Calculated properties

With PBE0-D3(BJ)/SMD//B3LYP-D4 with 12 explicit outer waters, we obtain for the deprotonation of [MoO2(C3H3O4)2(H2O)] to [MoO2(C3H2O4)(C3H3O4)(H2O)]⁻ and H⁺ in aqueous solution (ligand, in any protonation state: malonate) (remark: the same calculation in ωB97M-V/SMD missed its lab check; the method's mean absolute error on like measurements is 2.2 log units; a species often fell apart among outer waters) a pK_a at 25 °C of 1.5.
With LC-ωPBE-D3(BJ)/SMD//B3LYP-D4 with no outer waters and a literature proton hydration energy, we obtain for the aqueous equilibrium [Au(C3H4N2)(H2O)]⁺ ⇌ [Au(C3H4N2)(OH)] + H⁺ (ligand, in any protonation state: pyrazole) (remark: the same calculation in ωB97M-V/SMD missed its lab check; the method's mean absolute error on like measurements is 4.1 log units) a pK_a at 25 °C of 5.2.